Simulation summary

* monoclinic hafnium oxide, Br incorporated on the O sublattice, on the O site with 3 Hf neighbours at a mean 2.08 Å, net spin 0 μB at charge +1 and 1 μB at charge 0: DD-r²SCAN (remark: such values missed their lab check) ΔE_rel at q = +1, initial geometry q = 0 1.06 eV, Huang–Rhys factor in charge state +1, starting from the geometry of charge state 0 28, effective phonon frequency ħΩ for charge state +1 in the +1/0 configuration coordinate diagram 32 meV, effective phonon frequency ħΩ for charge state 0 in the +1/0 configuration coordinate diagram 29 meV